{"formula": "Ni4AuGa3", "sg": "P4/mmm", "xc": "DFT-r2SCAN", "n(Ni 3d) per atom summed over filled states": 8.9, "DOS-weighted average of E − E_F over occupied Ni 3d states [eV]": -1.96, "n(Au 5d) per atom summed over filled states": 9.6, "DOS-weighted average of E − E_F over occupied Au 5d states [eV]": -5.40, "n(Ga 4s) per atom summed over filled states": 1.2, "DOS-weighted average of E − E_F over occupied Ga 4s states [eV]": -7.68}